DFT results

r2SCAN+rVV10 gives the ligand transfer F* + SiBr4 → Br* + SiFBr3, which hands Br to a top Al atom (originally bonded to 5 F) on 5-fold site of α-AlF₃(011̄2) (1.92 nm² supercell) (remark: not checked against measurements; the ligand ends on another atom) a ΔEr from the lowest-energy bound state found to the separated products of 1.08 eV.